{"formula": "AlAsInSb", "sg": "P3m1", "xc": "PET-OMat-S+D3(BJ) (machine-learned potential)", "volume [Å³ per atom]": 28.6}
{"formula": "CaO12Rb2V4", "sg": "I-4", "xc": "PBE+U", "maximum local spin moment [Bohr magnetons]": 0.000}
{"formula": "CdCu2O4Zn", "sg": "Pm", "xc": "SevenNet-l3i5 (machine-learned potential)", "incompressibility [GPa]": 104}
{"formula": "rock-salt BaO", "sg": "Fm-3m", "xc": "r²SCAN", "volume [Å³ per atom]": 21.6}
{"formula": "GeO4Ti", "sg": "Cmmm", "xc": "DFT-LDA", "remark": "doubtful: it includes the strain energy of another functional's geometry", "E_form [eV atom⁻¹]": -2.69}
{"formula": "Pb6SSe2Te3", "sg": "C2/m", "case": "(001) plane strained biaxially by +1.2%", "xc": "GFN1-xTB (tight binding)", "volume [Å³ per atom]": 27.5}
{"formula": "GeHfO4", "sg": "P4/nbm", "xc": "MACE-MPA-0 (machine-learned potential)", "G_Hill [GPa]": 79.01, "VRH Young's modulus [GPa]": 212.6, "Poisson's ratio from the Hill-averaged bulk and shear moduli": 0.346, "polycrystalline longitudinal sound velocity [km/s]": 6.321, "polycrystalline transverse sound velocity [km/s]": 3.070, "Debye temperature from elastic constants [K]": 470.5}
{"formula": "BrCl5Rb6", "sg": "Cmmm", "xc": "GGA-PBE", "average electron effective mass [m_0]": 0.35}
{"formula": "CoMnNi3Pd3", "sg": "P-4m2", "xc": "SevenNet-l3i5 (machine-learned potential)", "volume [Å³ per atom]": 12.9}
{"formula": "MgZnO2", "sg": "C2/m", "case": "+3% biaxial strain in the (001) plane, other dimensions held", "xc": "GGA-PBEsol", "hole effective mass (harmonic mean over directions) [m_0]": 1.625, "E(ε) − E(0) [meV per atom]": 19.62, "⟨σ∥⟩ (tension positive) [GPa]": 10.21}
{"formula": "Zr2SSe3", "case": "sheet", "xc": "GGA-PBEsol", "theoretical smallest direct gap [eV]": 0.915}
{"formula": "Ge2MnNa2O6", "sg": "Fdd2", "xc": "PBE+U", "unit-cell edge length a [Å]": 7.494, "b-axis lattice constant [Å]": 22.22, "c-axis length [Å]": 8.000}
{"formula": "Nb5C6", "sg": "P63/mcm", "xc": "PET-OMat-S (machine-learned potential)", "E_form [eV atom⁻¹]": -0.09}
{"formula": "Al2LuNi3", "sg": "P6/mmm", "xc": "GGA-PBE", "volume [Å³ per atom]": 14.6}
{"formula": "Au2S", "sg": "Pn-3m", "xc": "AM05", "theoretical band gap Eg [eV]": 2.06}
{"formula": "P2SrZn2", "sg": "P-3m1", "case": "under +1.5% shear between [11-20] and [0001]", "xc": "PET-MAD-S 1.6 (machine-learned potential)", "E(ε) − E(0) [meV per atom]": 0.626, "shear stress τ [GPa]": 0.612}